First-principles data

bare AlN(10-10), surface N atom (bonded to 3 Al, and to Ti of the adsorbate; level with the adsorbate-free surface's top heavy atom; one of 2 alike) beside intact adsorbed TiCl4, coverage 1.08 per nm² by HSE06 ΔSCF on r²SCAN+rVV10 geometries (remark: its lab check passed, but had no case like this; partly dissociated, with a bond stretched by over 18%) => core-level N 1s binding energy (from the vacuum level of the adsorbate-free surface, calibrated to one measured line) 401.60 eV, core-level N 1s binding-energy shift (relative to the substrate's own line) 0.48 eV
α-cristobalite SiO2(101) with 4.9 single silanols per nm², N atom (in C6H20Hf2N3O3; bonded to 2 C and Hf; one of 3 alike) of the adsorbed product of the step Hf-O-H* + Hf(NMe2)4 → Hf-O-Hf(NMe2)3* + HNMe2 (earlier: HfCl4 binds at O-H and loses Cl as HCl, then H2O replaces the grafted group's Cl with OH, releasing HCl (three times)), coverage 0.61 per nm² by HSE06 ΔSCF on r²SCAN+rVV10 geometries (remark: its lab check passed, but had no case like this; the product may have lower forms) => core-level N 1s binding energy (from the vacuum level of the adsorbate-free surface, calibrated to one measured line) 402.94 eV
β-Si3N4(0001) with 6.0 NH2 and 6.0 NH per nm², surface N atom (bonded to H and Si, and to Si of the adsorbate; level with the adsorbate-free surface's top heavy atom) beside the adsorbed product of the step N-H* + N-SiCl3* → (N)2SiCl2* + HCl (earlier: SiCl4 binds at N-H and loses Cl as HCl), coverage 0.67 per nm² by PBEsol ΔSCF on r²SCAN+rVV10 geometries (remark: its lab check passed, but had no case like this; the product may have lower forms) => core-level N 1s binding energy (from the vacuum level of the adsorbate-free surface, calibrated to one measured line) 401.97 eV, core-level N 1s binding-energy shift (relative to the substrate's own line) 1.41 eV
bare (100) face of TiN, surface N atom (bonded to 5 Ti, and to Hf of the adsorbate; 0.1 Å above the adsorbate-free surface's top heavy atom) beside the adsorbed product of the step HfCl4 → HfCl3* + Cl*, adsorbate coverage of 0.86 per nm² by RPBE ΔSCF on r²SCAN+rVV10 geometries (remark: its lab check passed, but had no case like this; the program warned about the relaxation's electronic state; the product may have lower forms) => core-level N 1s binding energy (from the Fermi level, calibrated to one measured line) 397.68 eV, core-level N 1s binding-energy shift (relative to the substrate's own line) 0.46 eV